DFT results

Compound  Space group  Method  Mean Li-site bond distance (CN = 4) [angstrom]
Li2In2TeSe3  C2  r²SCAN  2.614
Li2Pb2S3  C2/m, #12  HSE06  2.462